Relaxed structures from a DFT study of Bi on Si's site next to interstitial Si in Si (Fd-3m)

They can include metastable forms and reference structures, such as a clean host or a free molecule. Learned potentials proposed many of the starting structures, and made any amorphous part.

A periodic cell (BiSi216, charge +3), relaxed in HSE06:
217
Lattice="16.3327 0 0 0 0 16.3327 0 -16.3327 0" pbc="T T T"
Si 6.123 -15.655 0.682
Si 0.688 -15.638 0.686
Si 11.559 -15.638 0.677
Si 3.426 -12.95 0.678
Si 8.82 -12.95 0.685
Si 14.29 -12.944 0.682
Si 0.739 -10.275 0.666
Si 11.507 -10.275 0.698
Si 6.123 -10.209 0.682
Bi 14.289 -7.649 0.682
Si 3.421 -7.488 0.678
Si 8.826 -7.488 0.685
Si 6.123 -4.761 0.682
Si 0.765 -4.719 0.699
Si 11.482 -4.718 0.664
Si 14.289 -4.631 0.682
Si 3.426 -2.025 0.688
Si 8.82 -2.025 0.675
Si 14.29 -1.957 0.682
Si 4.782 -14.293 2.046
Si 10.198 -14.29 2.048
Si 15.655 -14.289 2.047
Si 7.48 -11.57 2.043
Si 12.93 -11.591 2.041
Si 4.769 -8.851 2.049
Si 10.182 -8.856 2.033
Si 7.475 -6.123 2.046
Si 4.771 -3.399 2.045
Si 7.476 -0.672 2.049
Si 2.073 -0.648 2.033
Si 2.081 -11.609 2.055
Si 2.07 -6.142 2.06
Si 10.165 -3.361 2.064
Si 15.735 -3.305 2.127
Si 12.9 -0.653 2.071
Si 15.848 -9.056 2.24
Si 12.774 -6.028 2.197
Si 3.421 -15.637 3.415
Si 8.84 -15.649 3.408
Si 14.294 -15.638 3.412
Si 0.687 -12.939 3.411
Si 6.129 -12.928 3.409
Si 11.561 -12.934 3.411
Si 3.414 -10.214 3.409
Si 8.836 -10.215 3.411
Si 6.123 -7.487 3.409
Si 3.416 -4.756 3.412
Si 8.831 -4.766 3.409
Si 6.125 -2.038 3.409
Si 11.553 -2.029 3.418
Si 14.274 -10.275 3.464
Si 0.737 -7.483 3.462
Si 11.49 -7.538 3.481
Si 14.307 -4.719 3.489
Si 0.764 -1.945 3.489
Si 2.049 -14.29 4.773
Si 7.485 -14.288 4.769
Si 12.923 -14.29 4.774
Si 4.769 -11.573 4.772
Si 10.204 -11.569 4.767
Si 15.663 -11.609 4.806
Si 2.08 -8.864 4.805
Si 12.939 -8.856 4.789
Si 7.48 -8.848 4.769
Si 4.769 -6.127 4.773
Si 10.17 -6.114 4.801
Si 15.668 -6.142 4.794
Si 2.065 -3.409 4.79
Si 7.481 -3.397 4.771
Si 12.907 -3.361 4.806
Si 4.769 -0.678 4.77
Si 10.194 -0.669 4.778
Si 15.641 -0.648 4.798
Si 0.69 -15.637 6.146
Si 6.126 -15.648 6.129
Si 11.564 -15.649 6.131
Si 3.406 -12.928 6.131
Si 8.844 -12.93 6.128
Si 0.684 -10.214 6.139
Si 6.125 -10.211 6.13
Si 11.56 -10.215 6.135
Si 3.423 -7.484 6.147
Si 8.825 -7.492 6.146
Si 14.286 -7.488 6.146
Si 0.687 -4.756 6.141
Si 6.124 -4.761 6.13
Si 11.562 -4.766 6.14
Si 3.416 -2.032 6.14
Si 8.841 -2.04 6.131
Si 14.286 -12.95 6.151
Si 14.296 -2.025 6.151
Si 4.764 -14.29 7.489
Si 10.203 -14.288 7.487
Si 15.654 -14.293 7.506
Si 2.047 -11.573 7.494
Si 7.484 -11.571 7.487
Si 12.928 -11.57 7.491
Si 4.772 -8.852 7.497
Si 15.657 -8.851 7.494
Si 10.202 -8.848 7.491
Si 2.048 -6.127 7.493
Si 7.476 -6.122 7.495
Si 12.925 -6.123 7.496
Si 4.768 -3.401 7.493
Si 10.2 -3.397 7.491
Si 15.653 -3.399 7.496
Si 2.045 -0.678 7.494
Si 7.483 -0.677 7.489
Si 12.922 -0.672 7.495
Si 14.29 -15.655 8.848
Si 8.842 -15.648 8.846
Si 6.123 -12.93 8.848
Si 11.562 -12.928 8.843
Si 3.405 -10.211 8.85
Si 8.841 -10.211 8.846
Si 14.29 -10.209 8.848
Si 0.684 -7.487 8.848
Si 6.123 -7.486 8.848
Si 11.562 -7.487 8.848
Si 3.405 -4.761 8.849
Si 8.841 -4.761 8.847
Si 14.29 -4.761 8.848
Si 0.684 -2.038 8.849
Si 6.123 -2.036 8.848
Si 11.562 -2.038 8.847
Si 3.405 -15.648 8.85
Si 0.684 -12.928 8.853
Si 2.044 -14.288 10.209
Si 7.482 -14.29 10.207
Si 12.925 -14.293 10.19
Si 4.763 -11.571 10.209
Si 10.2 -11.573 10.202
Si 15.651 -11.57 10.205
Si 7.474 -8.852 10.199
Si 12.922 -8.851 10.202
Si 2.045 -8.848 10.205
Si 4.771 -6.122 10.201
Si 10.199 -6.127 10.203
Si 15.654 -6.123 10.2
Si 2.046 -3.397 10.205
Si 7.479 -3.401 10.203
Si 12.926 -3.399 10.2
Si 4.764 -0.677 10.207
Si 10.201 -0.678 10.202
Si 15.657 -0.672 10.201
Si 14.293 -12.95 11.545
Si 3.422 -7.492 11.55
Si 8.824 -7.484 11.549
Si 14.283 -2.025 11.545
Si 0.683 -15.649 11.565
Si 6.121 -15.648 11.567
Si 11.556 -15.637 11.55
Si 3.403 -12.93 11.568
Si 8.84 -12.928 11.565
Si 0.686 -10.214 11.561
Si 6.121 -10.211 11.566
Si 11.563 -10.214 11.557
Si 14.293 -7.488 11.55
Si 0.685 -4.766 11.556
Si 6.122 -4.761 11.566
Si 11.559 -4.756 11.555
Si 3.406 -2.04 11.565
Si 8.831 -2.032 11.556
Si 4.762 -14.288 12.927
Si 10.198 -14.29 12.923
Si 15.656 -14.29 12.922
Si 2.043 -11.569 12.929
Si 7.477 -11.573 12.924
Si 12.916 -11.609 12.89
Si 10.166 -8.863 12.891
Si 15.641 -8.856 12.907
Si 4.766 -8.848 12.927
Si 2.077 -6.114 12.895
Si 7.478 -6.127 12.923
Si 12.911 -6.142 12.902
Si 4.766 -3.397 12.925
Si 10.181 -3.409 12.906
Si 15.672 -3.361 12.89
Si 2.053 -0.669 12.918
Si 7.478 -0.678 12.926
Si 12.938 -0.648 12.898
Si 14.306 -10.275 14.232
Si 0.757 -7.537 14.215
Si 11.509 -7.483 14.234
Si 14.272 -4.719 14.207
Si 11.482 -1.945 14.207
Si 3.406 -15.649 14.288
Si 8.825 -15.637 14.281
Si 14.285 -15.638 14.284
Si 0.686 -12.934 14.285
Si 6.118 -12.928 14.287
Si 11.56 -12.939 14.285
Si 3.41 -10.214 14.285
Si 8.832 -10.214 14.287
Si 6.123 -7.487 14.287
Si 3.415 -4.766 14.287
Si 8.83 -4.756 14.284
Si 0.694 -2.029 14.278
Si 6.122 -2.038 14.287
Si 12.731 -9.056 15.456
Si 15.805 -6.028 15.499
Si 2.049 -14.29 15.648
Si 7.465 -14.293 15.65
Si 12.924 -14.29 15.649
Si 10.165 -11.609 15.641
Si 7.477 -8.851 15.647
Si 10.177 -6.142 15.636
Si 2.081 -3.361 15.632
Si 12.845 -3.305 15.569
Si 4.77 -0.672 15.647
Si 15.679 -0.653 15.625
Si 4.766 -11.57 15.653
Si 15.649 -11.591 15.655
Si 2.065 -8.856 15.663
Si 4.771 -6.123 15.65
Si 7.475 -3.399 15.651
Si 10.173 -0.648 15.663

A periodic cell (BiSi216, charge +2, net moment 1 μB), relaxed in HSE06:
217
Lattice="16.3327 0 0 0 0 16.3327 0 -16.3327 0" pbc="T T T"
Si 11.548 -15.655 0.695
Si 0.683 -15.65 0.694
Si 6.151 -15.645 0.706
Si 3.408 -12.921 0.689
Si 8.845 -12.925 0.681
Si 14.287 -12.929 0.686
Si 0.682 -10.192 0.697
Si 6.124 -10.206 0.679
Si 11.565 -10.207 0.681
Si 3.404 -7.486 0.68
Si 8.843 -7.488 0.679
Si 14.282 -7.489 0.687
Si 0.675 -4.772 0.691
Si 6.127 -4.766 0.682
Si 11.555 -4.768 0.684
Si 3.414 -2.039 0.694
Si 8.848 -2.044 0.681
Si 14.283 -2.046 0.687
Si 4.768 -14.288 2.045
Si 10.198 -14.288 2.046
Si 15.647 -14.289 2.044
Si 2.041 -11.565 2.044
Si 7.484 -11.566 2.039
Si 12.923 -11.567 2.04
Si 4.764 -8.847 2.038
Si 10.204 -8.847 2.039
Si 15.646 -8.844 2.043
Si 2.043 -6.128 2.04
Si 7.485 -6.127 2.04
Si 12.922 -6.124 2.04
Si 4.77 -3.408 2.045
Si 10.202 -3.405 2.042
Si 15.647 -3.405 2.043
Si 2.044 -0.682 2.046
Si 12.922 -0.68 2.042
Si 7.496 -0.683 2.051
Si 3.405 -15.651 3.4
Si 8.845 -15.651 3.399
Si 14.284 -15.651 3.399
Si 0.678 -12.927 3.399
Si 6.127 -12.925 3.4
Si 11.564 -12.927 3.398
Si 3.405 -10.207 3.397
Si 8.844 -10.207 3.399
Si 14.284 -10.207 3.395
Si 0.679 -7.49 3.386
Si 6.124 -7.488 3.398
Si 11.564 -7.486 3.399
Si 3.404 -4.766 3.397
Si 8.844 -4.767 3.399
Si 14.283 -4.765 3.398
Si 0.678 -2.044 3.398
Si 6.126 -2.044 3.402
Si 11.563 -2.044 3.398
Si 15.649 -11.561 4.75
Si 2.043 -8.84 4.743
Si 15.639 -6.149 4.734
Si 10.193 -0.684 4.748
Si 2.045 -14.286 4.754
Si 7.491 -14.288 4.752
Si 12.923 -14.29 4.755
Si 4.767 -11.564 4.756
Si 10.204 -11.569 4.758
Si 12.922 -8.852 4.755
Si 7.485 -8.847 4.759
Si 4.763 -6.127 4.756
Si 10.204 -6.126 4.759
Si 2.037 -3.41 4.752
Si 7.488 -3.405 4.757
Si 12.922 -3.405 4.757
Si 4.763 -0.68 4.758
Si 15.645 -0.685 4.751
Si 6.14 -15.655 6.103
Si 0.672 -15.649 6.1
Si 11.537 -15.646 6.092
Si 3.405 -12.925 6.112
Si 8.843 -12.927 6.119
Si 14.281 -12.915 6.105
Si 0.676 -10.187 6.096
Si 6.126 -10.207 6.119
Si 11.562 -10.209 6.117
Si 3.408 -7.496 6.109
Si 8.844 -7.486 6.118
Si 14.284 -7.495 6.112
Si 0.681 -4.808 6.076
Si 6.13 -4.768 6.11
Si 11.564 -4.765 6.118
Si 3.399 -2.05 6.115
Si 8.844 -2.044 6.117
Si 14.281 -2.037 6.113
Si 4.793 -14.283 7.449
Si 15.673 -14.258 7.448
Si 2.054 -11.526 7.444
Si 15.616 -3.483 7.414
Si 12.889 -0.674 7.444
Si 10.2 -14.29 7.477
Si 7.485 -11.567 7.478
Si 12.925 -11.566 7.479
Si 10.201 -8.852 7.476
Si 4.769 -8.844 7.477
Si 15.647 -8.848 7.474
Si 2.033 -6.148 7.459
Si 7.485 -6.124 7.477
Si 12.914 -6.144 7.469
Si 4.778 -3.398 7.466
Si 10.202 -3.405 7.477
Si 2.041 -0.662 7.462
Si 7.488 -0.68 7.477
Si 14.189 -15.536 8.744
Si 0.693 -2.151 8.71
Si 3.454 -15.662 8.8
Si 8.844 -15.651 8.839
Si 0.675 -12.86 8.792
Si 6.131 -12.929 8.841
Si 11.55 -12.915 8.836
Si 3.411 -10.198 8.84
Si 8.84 -10.206 8.839
Si 14.284 -10.204 8.838
Si 0.683 -7.498 8.836
Si 6.132 -7.489 8.837
Si 11.557 -7.495 8.838
Si 3.449 -4.816 8.785
Si 8.843 -4.765 8.838
Si 14.279 -4.8 8.834
Si 6.132 -2.046 8.838
Si 11.558 -2.037 8.836
Si 15.217 -1.015 9.772
Si 2.232 -14.093 10.023
Si 7.49 -14.289 10.202
Si 12.894 -14.258 10.227
Si 10.195 -11.561 10.204
Si 4.797 -11.537 10.198
Si 15.653 -11.548 10.208
Si 2.046 -8.846 10.202
Si 7.489 -8.844 10.2
Si 12.919 -8.848 10.201
Si 15.64 -6.154 10.195
Si 4.778 -6.139 10.209
Si 10.18 -6.149 10.194
Si 2.104 -3.47 10.192
Si 12.859 -3.483 10.171
Si 7.488 -3.405 10.202
Si 4.785 -0.675 10.203
Si 10.197 -0.685 10.2
Si 0.459 -1.935 11.347
Bi 0.639 -15.527 11.527
Si 6.139 -15.65 11.57
Si 11.545 -15.649 11.56
Si 3.459 -12.873 11.589
Si 8.844 -12.927 11.566
Si 14.237 -12.86 11.562
Si 0.68 -10.193 11.568
Si 6.143 -10.192 11.57
Si 11.541 -10.187 11.563
Si 3.409 -7.493 11.563
Si 8.831 -7.49 11.567
Si 14.281 -7.498 11.57
Si 0.683 -4.826 11.57
Si 6.136 -4.772 11.562
Si 11.521 -4.808 11.569
Si 14.155 -2.151 11.581
Si 3.461 -2.062 11.574
Si 8.843 -2.044 11.566
Si 4.787 -14.286 12.93
Si 10.199 -14.286 12.933
Si 7.49 -11.565 12.929
Si 2.039 -11.55 12.927
Si 12.889 -11.526 12.941
Si 4.769 -8.846 12.93
Si 10.188 -8.84 12.93
Si 15.647 -8.846 12.933
Si 2.06 -6.149 12.948
Si 7.485 -6.128 12.93
Si 12.905 -6.148 12.921
Si 4.796 -3.426 12.948
Si 10.197 -3.41 12.924
Si 7.491 -0.682 12.932
Si 12.908 -0.662 12.929
Si 15.637 -3.47 12.992
Si 15.468 -14.093 13.12
Si 2.196 -0.737 13.083
Si 8.845 -15.651 14.292
Si 14.245 -15.662 14.341
Si 0.701 -12.873 14.346
Si 6.134 -12.921 14.295
Si 11.557 -12.925 14.292
Si 3.407 -10.202 14.294
Si 8.843 -10.207 14.293
Si 14.285 -10.198 14.298
Si 0.676 -7.493 14.297
Si 6.126 -7.486 14.292
Si 11.554 -7.496 14.295
Si 3.411 -4.77 14.298
Si 8.843 -4.766 14.292
Si 14.231 -4.816 14.336
Si 0.687 -2.062 14.349
Si 11.56 -2.05 14.286
Si 6.139 -2.039 14.301
Si 3.488 -15.615 14.376
Si 2.043 -14.286 15.675
Si 7.49 -14.288 15.655
Si 12.894 -14.283 15.681
Si 4.764 -11.567 15.652
Si 10.202 -11.564 15.655
Si 15.644 -11.537 15.685
Si 2.043 -8.846 15.657
Si 7.484 -8.847 15.652
Si 12.922 -8.844 15.657
Si 4.77 -6.13 15.657
Si 10.201 -6.127 15.651
Si 15.654 -6.139 15.665
Si 2.06 -3.426 15.684
Si 7.49 -3.408 15.657
Si 12.911 -3.398 15.665
Si 4.811 -0.687 15.699
Si 10.203 -0.68 15.65
Si 15.649 -0.675 15.673

A periodic cell (BiSi216, charge +1), relaxed in HSE06:
217
Lattice="16.3327 0 0 0 0 16.3327 0 -16.3327 0" pbc="T T T"
Si 6.125 -15.652 0.679
Si 0.693 -15.644 0.679
Si 11.554 -15.625 0.678
Si 3.425 -12.949 0.676
Si 8.822 -12.946 0.681
Si 14.294 -12.941 0.677
Si 0.737 -10.262 0.664
Si 11.52 -10.266 0.687
Si 6.125 -10.218 0.678
Si 3.428 -7.502 0.675
Si 8.829 -7.496 0.677
Bi 14.267 -7.549 0.704
Si 6.127 -4.765 0.677
Si 0.79 -4.724 0.691
Si 11.462 -4.722 0.677
Si 3.428 -2.027 0.68
Si 8.82 -2.023 0.676
Si 14.278 -1.919 0.693
Si 13.753 -4.143 1.218
Si 4.779 -14.295 2.042
Si 10.193 -14.284 2.045
Si 15.659 -14.291 2.041
Si 2.078 -11.603 2.046
Si 7.474 -11.581 2.041
Si 12.932 -11.586 2.039
Si 4.776 -8.859 2.042
Si 10.169 -8.877 2.03
Si 2.085 -6.145 2.039
Si 7.481 -6.127 2.041
Si 4.773 -3.402 2.041
Si 2.072 -0.656 2.034
Si 7.477 -0.67 2.045
Si 10.157 -3.368 2.055
Si 15.825 -3.361 2.083
Si 12.908 -0.62 2.064
Si 15.821 -9.024 2.199
Si 12.727 -6.089 2.244
Si 8.85 -15.657 3.407
Si 3.42 -15.642 3.407
Si 14.294 -15.625 3.417
Si 0.69 -12.939 3.404
Si 6.128 -12.938 3.407
Si 11.564 -12.933 3.407
Si 3.417 -10.217 3.404
Si 8.826 -10.227 3.407
Si 0.74 -7.486 3.44
Si 6.126 -7.49 3.403
Si 3.416 -4.762 3.405
Si 8.832 -4.768 3.408
Si 11.589 -2.053 3.383
Si 6.129 -2.042 3.405
Si 14.284 -10.266 3.452
Si 11.463 -7.591 3.508
Si 14.294 -4.722 3.509
Si 0.752 -1.961 3.473
Si 2.049 -14.294 4.768
Si 7.49 -14.296 4.764
Si 12.926 -14.284 4.778
Si 4.77 -11.577 4.768
Si 10.205 -11.571 4.766
Si 15.662 -11.607 4.796
Si 2.077 -8.861 4.79
Si 7.481 -8.85 4.767
Si 12.941 -8.877 4.802
Si 15.681 -6.152 4.795
Si 4.772 -6.126 4.767
Si 10.166 -6.126 4.805
Si 2.066 -3.407 4.783
Si 7.484 -3.403 4.771
Si 12.916 -3.368 4.814
Si 4.769 -0.683 4.765
Si 10.219 -0.692 4.753
Si 15.644 -0.652 4.789
Si 6.128 -15.654 6.125
Si 11.564 -15.657 6.122
Si 0.687 -15.64 6.14
Si 3.406 -12.932 6.128
Si 8.846 -12.935 6.125
Si 14.29 -12.946 6.15
Si 0.687 -10.215 6.13
Si 6.125 -10.214 6.128
Si 11.565 -10.227 6.145
Si 3.423 -7.487 6.139
Si 14.294 -7.496 6.143
Si 0.696 -4.761 6.137
Si 6.127 -4.764 6.129
Si 11.563 -4.768 6.139
Si 3.417 -2.04 6.137
Si 8.852 -2.04 6.119
Si 8.82 -7.493 6.151
Si 14.295 -2.023 6.152
Si 4.767 -14.294 7.485
Si 10.207 -14.296 7.482
Si 15.658 -14.291 7.504
Si 2.047 -11.574 7.491
Si 7.487 -11.574 7.485
Si 12.931 -11.581 7.498
Si 4.771 -8.853 7.494
Si 10.204 -8.85 7.491
Si 15.658 -8.858 7.491
Si 2.054 -6.128 7.49
Si 7.471 -6.126 7.501
Si 12.931 -6.127 7.49
Si 4.773 -3.404 7.489
Si 10.2 -3.403 7.487
Si 15.657 -3.402 7.489
Si 2.046 -0.68 7.487
Si 7.49 -0.683 7.481
Si 12.926 -0.67 7.494
Si 3.406 -15.652 8.847
Si 8.846 -15.654 8.843
Si 14.292 -15.651 8.846
Si 6.125 -12.933 8.846
Si 11.564 -12.938 8.844
Si 3.405 -10.212 8.849
Si 8.844 -10.214 8.846
Si 14.294 -10.218 8.846
Si 0.687 -7.49 8.843
Si 11.568 -7.49 8.845
Si 3.413 -4.765 8.844
Si 8.843 -4.764 8.845
Si 14.294 -4.765 8.844
Si 0.687 -2.042 8.845
Si 6.129 -2.04 8.842
Si 11.566 -2.042 8.842
Si 0.685 -12.927 8.855
Si 6.118 -7.489 8.854
Si 2.046 -14.292 10.208
Si 7.486 -14.294 10.204
Si 12.929 -14.295 10.193
Si 4.765 -11.573 10.207
Si 10.204 -11.577 10.201
Si 15.656 -11.567 10.211
Si 7.477 -8.853 10.2
Si 12.929 -8.859 10.195
Si 2.044 -8.849 10.207
Si 4.764 -6.126 10.208
Si 10.204 -6.126 10.199
Si 15.659 -6.128 10.198
Si 2.055 -3.402 10.196
Si 7.482 -3.404 10.199
Si 12.93 -3.402 10.198
Si 4.769 -0.681 10.202
Si 10.206 -0.682 10.202
Si 15.658 -0.673 10.196
Si 14.295 -12.949 11.546
Si 8.833 -7.487 11.549
Si 14.296 -7.502 11.543
Si 0.699 -4.768 11.547
Si 14.291 -2.027 11.543
Si 0.686 -15.655 11.564
Si 6.124 -15.652 11.565
Si 11.564 -15.642 11.551
Si 3.403 -12.931 11.568
Si 8.844 -12.932 11.565
Si 0.683 -10.205 11.572
Si 6.122 -10.212 11.567
Si 11.567 -10.217 11.554
Si 3.409 -7.49 11.563
Si 6.127 -4.765 11.558
Si 11.566 -4.762 11.556
Si 3.412 -2.043 11.56
Si 8.835 -2.04 11.555
Si 4.763 -14.292 12.926
Si 10.203 -14.294 12.923
Si 15.657 -14.292 12.92
Si 2.043 -11.568 12.928
Si 7.481 -11.574 12.924
Si 12.925 -11.603 12.893
Si 10.181 -8.861 12.894
Si 4.764 -8.849 12.927
Si 15.654 -8.836 12.927
Si 2.055 -6.125 12.916
Si 7.482 -6.128 12.918
Si 12.932 -6.145 12.887
Si 4.775 -3.402 12.916
Si 10.189 -3.407 12.905
Si 15.676 -3.379 12.871
Si 2.053 -0.681 12.918
Si 7.484 -0.681 12.925
Si 12.938 -0.656 12.899
Si 14.307 -10.262 14.234
Si 11.531 -7.486 14.231
Si 14.281 -4.724 14.181
Si 11.499 -1.961 14.219
Si 3.407 -15.655 14.286
Si 8.831 -15.64 14.284
Si 14.292 -15.644 14.279
Si 0.686 -12.936 14.285
Si 6.116 -12.927 14.286
Si 11.567 -12.939 14.281
Si 3.399 -10.205 14.289
Si 8.841 -10.215 14.284
Si 0.686 -7.466 14.285
Si 6.129 -7.49 14.284
Si 3.424 -4.768 14.272
Si 8.834 -4.761 14.276
Si 0.702 -2.053 14.27
Si 6.126 -2.042 14.284
Si 12.772 -9.024 15.483
Si 12.888 -3.361 15.479
Si 2.052 -14.292 15.647
Si 7.468 -14.291 15.646
Si 12.93 -14.291 15.645
Si 4.76 -11.567 15.648
Si 10.175 -11.607 15.642
Si 7.48 -8.858 15.646
Si 2.044 -8.836 15.65
Si 10.177 -6.152 15.623
Si 4.773 -6.128 15.645
Si 15.735 -5.939 15.569
Si 2.1 -3.379 15.628
Si 7.482 -3.402 15.647
Si 4.776 -0.673 15.646
Si 15.693 -0.661 15.61
Si 15.654 -11.584 15.65
Si 10.182 -0.652 15.66

A periodic cell (BiSi216, charge +1), relaxed in HSE06:
217
Lattice="16.3327 0 0 0 0 16.3327 0 -16.3327 0" pbc="T T T"
Si 0.682 -15.651 0.709
Si 6.143 -15.652 0.686
Si 11.531 -15.652 0.73
Si 3.41 -12.923 0.685
Si 8.83 -12.932 0.662
Si 14.288 -12.884 0.741
Si 0.681 -10.19 0.686
Si 6.12 -10.213 0.671
Si 11.555 -10.214 0.678
Si 3.401 -7.503 0.662
Si 8.839 -7.494 0.68
Si 14.284 -7.491 0.7
Si 0.681 -4.802 0.73
Si 6.119 -4.778 0.678
Si 11.561 -4.772 0.705
Si 3.449 -2.045 0.741
Si 8.842 -2.049 0.7
Si 14.291 -2.042 0.708
Si 4.78 -14.283 2.035
Si 2.05 -11.553 2.035
Si 7.486 -11.566 2.031
Si 10.202 -8.851 2.039
Si 4.767 -8.847 2.031
Si 15.655 -8.83 2.049
Si 7.483 -6.132 2.039
Si 7.503 -0.678 2.049
Si 10.174 -14.281 2.051
Si 15.654 -14.279 2.058
Si 12.913 -11.542 2.066
Si 2.052 -6.159 2.051
Si 12.932 -6.123 2.061
Si 4.791 -3.42 2.067
Si 10.21 -3.401 2.061
Si 15.656 -3.408 2.059
Si 2.054 -0.679 2.058
Si 12.925 -0.677 2.059
Si 3.423 -15.642 3.394
Si 8.858 -15.65 3.417
Si 14.29 -15.644 3.407
Si 0.691 -12.91 3.394
Si 6.138 -12.925 3.397
Si 11.544 -12.92 3.397
Si 3.408 -10.195 3.397
Si 8.843 -10.209 3.401
Si 14.285 -10.182 3.386
Si 0.683 -7.475 3.417
Si 6.124 -7.49 3.401
Si 11.563 -7.492 3.4
Si 3.413 -4.789 3.397
Si 8.841 -4.77 3.4
Si 14.293 -4.757 3.423
Si 0.689 -2.043 3.407
Si 6.151 -2.048 3.387
Si 11.576 -2.04 3.423
Si 2.067 -14.266 4.739
Si 12.911 -14.279 4.741
Si 4.779 -11.554 4.747
Si 15.658 -11.525 4.723
Si 2.054 -3.422 4.741
Si 4.808 -0.675 4.723
Si 7.506 -14.283 4.755
Si 10.199 -11.564 4.773
Si 12.921 -8.859 4.751
Si 2.05 -8.827 4.755
Si 7.487 -8.846 4.763
Si 4.769 -6.134 4.773
Si 10.201 -6.132 4.753
Si 15.657 -6.111 4.781
Si 7.474 -3.412 4.751
Si 12.94 -3.393 4.788
Si 10.222 -0.676 4.781
Si 15.663 -0.67 4.758
Si 14.258 -12.862 6.037
Si 3.471 -2.075 6.037
Si 6.163 -15.654 6.093
Si 0.707 -15.626 6.086
Si 11.585 -15.632 6.143
Si 3.424 -12.909 6.103
Si 8.847 -12.927 6.137
Si 0.679 -10.17 6.093
Si 6.13 -10.203 6.127
Si 11.561 -10.202 6.129
Si 3.406 -7.486 6.137
Si 8.847 -7.486 6.125
Si 14.296 -7.521 6.089
Si 6.131 -4.773 6.129
Si 11.562 -4.771 6.108
Si 0.701 -4.748 6.143
Si 8.812 -2.037 6.089
Si 14.315 -2.018 6.143
Si 15.673 -14.158 7.343
Si 2.174 -0.66 7.344
Si 4.839 -14.259 7.42
Si 2.074 -11.494 7.42
Si 12.918 -6.188 7.415
Si 10.145 -3.415 7.415
Si 10.213 -14.286 7.499
Si 7.489 -11.56 7.493
Si 12.929 -11.559 7.48
Si 4.773 -8.844 7.493
Si 10.203 -8.843 7.491
Si 15.653 -8.843 7.486
Si 2.047 -6.12 7.499
Si 7.491 -6.13 7.491
Si 4.774 -3.405 7.48
Si 15.7 -3.34 7.519
Si 7.49 -0.68 7.486
Si 12.993 -0.633 7.519
Si 3.506 -15.645 8.719
Si 0.688 -12.827 8.719
Si 14.424 -15.479 8.812
Si 6.133 -12.926 8.848
Si 3.407 -10.2 8.848
Si 14.293 -10.209 8.846
Si 14.279 -4.852 8.752
Si 11.482 -2.054 8.752
Si 6.124 -2.04 8.846
Si 0.854 -1.909 8.812
Si 8.857 -15.658 8.853
Si 11.584 -12.93 8.851
Si 8.849 -10.209 8.852
Si 0.675 -7.476 8.853
Si 6.124 -7.484 8.852
Si 11.568 -7.489 8.853
Si 8.844 -4.765 8.853
Si 3.403 -4.749 8.851
Si 0.232 -16.1 9.873
Si 1.952 -14.381 9.907
Si 12.609 -3.724 9.992
Bi 14.41 -1.922 10.059
Si 7.489 -14.296 10.209
Si 12.97 -14.27 10.22
Si 4.672 -11.661 10.205
Si 10.213 -11.572 10.212
Si 15.667 -11.571 10.194
Si 7.434 -8.899 10.209
Si 12.927 -8.854 10.209
Si 2.037 -8.844 10.209
Si 10.154 -6.179 10.22
Si 4.761 -6.12 10.212
Si 15.63 -6.12 10.212
Si 2.063 -3.363 10.22
Si 7.48 -3.406 10.209
Si 4.762 -0.667 10.194
Si 10.213 -0.703 10.212
Si 3.249 -13.084 11.519
Si 6.121 -15.655 11.566
Si 11.595 -15.661 11.555
Si 8.85 -12.935 11.568
Si 14.31 -12.917 11.589
Si 6.058 -10.275 11.556
Si 0.678 -10.212 11.566
Si 11.568 -10.211 11.577
Si 3.398 -7.483 11.569
Si 8.793 -7.54 11.571
Si 14.287 -7.496 11.573
Si 6.122 -4.765 11.577
Si 0.672 -4.738 11.555
Si 3.416 -2.023 11.589
Si 8.837 -2.046 11.573
Si 11.473 -4.86 11.652
Si 0.134 -16.199 12.158
Si 14.839 -1.494 12.531
Si 4.717 -14.321 12.908
Si 10.221 -14.297 12.923
Si 2.012 -11.616 12.908
Si 7.466 -11.585 12.92
Si 12.937 -11.561 12.943
Si 4.748 -8.867 12.92
Si 10.194 -8.858 12.932
Si 15.652 -8.851 12.933
Si 2.036 -6.112 12.923
Si 7.475 -6.139 12.932
Si 4.772 -3.396 12.943
Si 7.482 -0.681 12.933
Si 12.935 -6.155 12.957
Si 10.178 -3.399 12.957
Si 15.562 -14.256 13.07
Si 15.775 -3.504 13.147
Si 2.077 -0.771 13.07
Si 12.829 -0.558 13.147
Si 3.411 -15.658 14.337
Si 8.85 -15.655 14.285
Si 0.675 -12.922 14.337
Si 6.092 -12.945 14.263
Si 11.566 -12.925 14.298
Si 3.388 -10.241 14.263
Si 8.826 -10.217 14.283
Si 14.291 -10.201 14.305
Si 0.678 -7.483 14.285
Si 6.116 -7.507 14.283
Si 11.555 -7.502 14.307
Si 3.408 -4.767 14.298
Si 8.831 -4.778 14.307
Si 6.132 -2.042 14.305
Si 14.267 -4.805 14.357
Si 11.528 -2.066 14.357
Si 14.204 -15.541 14.485
Si 0.793 -2.129 14.486
Si 7.472 -14.293 15.628
Si 4.759 -11.575 15.639
Si 10.191 -11.568 15.641
Si 2.04 -8.861 15.628
Si 7.48 -8.853 15.647
Si 4.765 -6.142 15.641
Si 2.041 -14.292 15.68
Si 15.643 -11.553 15.68
Si 12.924 -8.851 15.667
Si 15.656 -6.152 15.683
Si 10.204 -6.129 15.664
Si 7.482 -3.409 15.667
Si 12.925 -3.408 15.692
Si 4.78 -0.69 15.68
Si 10.181 -0.677 15.683
Si 15.652 -0.681 15.688
Si 12.86 -14.208 15.792
Si 2.125 -3.473 15.792
